Computed values

We ran rVV10 on a 2D form of MnNi₂S₆ (C2/m) (1-layer) and found that its calculated energy gap is 0.2 eV.
We ran r2SCAN on the (110) surface of SnTe3 (P4/nmm) (9.3 Å film) and found that its surface energy is 0.2 J/m2.
When Ta2N (P-31m) is calculated with r2SCAN, the cell parameter a is 5.290 Å and the lattice parameter c is 4.932 Å. Experimentally, it has a = 5.255, c = 4.919 Å (trigonal).
When niobium on the molybdenum site (Nb_Mo) in MoAl₁₂ (Im3̄) (sublattice concentration 1/4) is calculated with r2SCAN, the cell parameter a is 7.555 Å, the avg. dopant–NN distance (12 neighbors) is 2.737 Å and the relative change in mean atomic volume is 0.797 %.
We ran r2SCAN+D3(BJ) on Lu substituting for In in hexagonal InGaO3 (P63/mmc) (1 in 6) and found that its energy of substitution is -4.8 eV.
When the (110) facet of V₂WFe (Fm3̄m) (thickness t = 8.3 Å) is calculated with HSE12 (remark: doubtful: it includes the strain energy of another functional's geometry), the surface energy is 3.6 J/m2.
When the (110) facet of RhPt₅Pd₄ (P4/mmm) (thickness t = 7.8 Å) is calculated with HSE06, the N(E) within ~0.2 eV of EF is 1.022 states/eV per atom.
When the (001) facet of VCr₂ (I4/mmm) (thickness t = 4.3 Å) is calculated with LDA (remark: doubtful), the N(E) within ~0.2 eV of EF is 1.406 states/eV per atom, the spin polarization ratio near the Fermi energy is 14.65 % and the largest local magnetic moment (spin contribution) is 1.604 μB.